First-principles data

- Si2 Ti1 in Fddd, Co diffusion by exchange with a vacancy, initial configuration Co on Si site plus V(Si), ground-state pair has Co shifted to the Ti site, cell axes a < b < c, element-rich limits at the pure elements or where vacancies form spontaneously, secondary compounds excluded: RPBE on r2SCAN geometries (remark: the same calculation in r2SCAN missed its lab check; an upper bound; diffusion in real samples may be far faster) diffusion activation energy at the equilibrium vacancy concentration under Ti-rich conditions 1.87 eV, diffusion activation energy at the equilibrium vacancy concentration under Si-rich conditions 2.64 eV
- W in Pm3̄n, Bi diffusion by exchange with a vacancy, occupying the W lattice site, associated with a missing W atom: RPBE on r2SCAN geometries (remark: the same calculation in r2SCAN missed its lab check on differences between solutes) activation energy for diffusion including vacancy formation, thermal equilibrium vacancies 5.46 eV, Ea for diffusion at constant cv 1.99 eV
- Mo1 N1 in Pnma, Na diffusion by exchange with a vacancy, replacing molybdenum, paired with a molybdenum vacancy, axes b < c < a, rich limits from the pure elements or spontaneous vacancy formation, competing compounds not considered: r²SCAN (remark: this method missed its lab check; the perfect host can distort, which makes this less sure; a structure wasn't relaxed in its final electronic state; diffusion in real samples may be far faster) diffusion activation energy at the equilibrium vacancy concentration under Mo-rich conditions 3.58 eV, diffusion activation energy at the equilibrium vacancy concentration under N-rich conditions 2.55 eV
- Nb1 Si2 in P6₂22, Mn diffusion by exchange with a vacancy, Nb-site species + V_Nb pair, chemical-potential range cut off by elemental precipitation or spontaneous vacancies, stability against other compounds not imposed: r²SCAN (remark: this method missed its lab check; an upper bound; a lower path may be missing; diffusion in real samples may be far faster) diffusion activation energy at the equilibrium vacancy concentration under Nb-rich conditions 8.53 eV, diffusion activation energy at the equilibrium vacancy concentration under Si-rich conditions 6.92 eV
- Ir1 Si1 in Pnma, Co diffusion by exchange with a vacancy, at an Ir lattice site with a paired Ir vacancy, cell axes ordered b < a < c, rich limits bounded by the pure elements or by spontaneously forming vacancies, no competing compounds included: PBEsol on r2SCAN geometries (remark: the same calculation in r2SCAN missed its lab check; diffusion in real samples may be far faster) diffusion activation energy at the equilibrium vacancy concentration under Ir-rich conditions 4.64 eV, diffusion activation energy at the equilibrium vacancy concentration under Si-rich conditions 3.18 eV
- Al1 Sc1 in Pm3̄m, Ga diffusion by exchange with a vacancy, starting pair Ga_Sc–V_Sc, lowest pair with Ga at Al's site, elemental or spontaneous-vacancy rich limits, no competing compounds: PBEsol on r2SCAN geometries (remark: the same calculation in r2SCAN missed its lab check; the whole cell distorts, so it may depend on the cell's size; an upper bound; diffusion in real samples may be far faster) diffusion activation energy at the equilibrium vacancy concentration under Sc-rich conditions 2.28 eV, diffusion activation energy at the equilibrium vacancy concentration under Al-rich conditions 1.34 eV
- Al1 C1 V2 in P6₃/mmc, Pt diffusion by exchange with a vacancy, occupying the Al lattice site, associated with a missing Al atom: optB86b-vdW on r2SCAN geometries (remark: the same calculation in r2SCAN missed its lab check; diffusion in real samples may be far faster) Q with thermal equilibrium vacancies (relative to bulk Al) 3.80 eV
- TaSi2 in P6222, Re migration by the vacancy mechanism, on Ta's site, paired with a vacancy of Ta, rich limits set by the pure elements or spontaneous vacancies, ignoring other compounds: PBEsol on r2SCAN geometries (remark: the same calculation in r2SCAN missed its lab check; an upper bound; diffusion in real samples may be far faster) diffusion activation energy at the equilibrium vacancy concentration under Ta-rich conditions 8.78 eV, diffusion activation energy at the equilibrium vacancy concentration under Si-rich conditions 7.04 eV
- Al3 Nb1 in I4/mmm, In diffusion by exchange with a vacancy, Al-site species + V_Al pair, chemical-potential range cut off by elemental precipitation or spontaneous vacancies, stability against other compounds not imposed: RPBE on r2SCAN geometries (remark: the same calculation in r2SCAN missed its lab check; diffusion in real samples may be far faster) diffusion activation energy at the equilibrium vacancy concentration under Nb-rich conditions 2.22 eV, diffusion activation energy at the equilibrium vacancy concentration under Al-rich conditions 2.78 eV
- Rh1 Si1 in Pnma, Zn diffusion by exchange with a vacancy, at a Si lattice site with a paired Si vacancy, cell axes ordered b < a < c, rich limits bounded by the pure elements or by spontaneously forming vacancies, no competing compounds included: RPBE on r2SCAN geometries (remark: the same calculation in r2SCAN missed its lab check; diffusion in real samples may be far faster) diffusion activation energy at the equilibrium vacancy concentration under Rh-rich conditions 1.80 eV, diffusion activation energy at the equilibrium vacancy concentration under Si-rich conditions 3.38 eV